We ran DFT-LDA on PbGeSi3 (Imm2) (remark: doubtful: it includes the strain energy of another functional's geometry) and found that its formation energy is 0.2 eV/atom.